First-principles data

Formula, Case, Functional, Remark, Result
one Ru atom on a free-standing pristine MoTe2 monolayer with the trigonal prismatic 1H structure, "adsorbed state, relaxed", r2SCAN+rVV10, this method missed its lab check, out-of-plane distance from the center plane of the sheet 2.87 angstrom
one Y atom on free-standing graphene with a divacancy whose 4 rim atoms are replaced by N and O in turn, at the transition state for passing through, r2SCAN+rVV10, -, out-of-plane distance from the center plane of the sheet 1.05 angstrom; Bader charge on the Y atom 2.09 e; μ_Y (Hirshfeld) 0.05 Bohr magnetons; spin moment of the whole cell (N↑ − N↓) 1 Bohr magnetons; shortest Y–O distance d_min 2.15 angstrom; shortest Y–N distance d_min 2.20 angstrom
one Rh adatom on unsupported graphene with a divacancy whose 4 edge carbons are replaced in alternation by N and O, "adsorbed state, relaxed", r2SCAN+rVV10, this method missed its lab check, out-of-plane distance from the center plane of the sheet 1.13 angstrom
W adatom on a free-standing 1H-TaS2 monolayer with a V_S2 column vacancy (top and bottom S of the same column missing), "adsorbed state, relaxed", rev-vdW-DF2, the same calculation in r2SCAN+rVV10 missed its lab check, out-of-plane distance from the center plane of the sheet 1.45 angstrom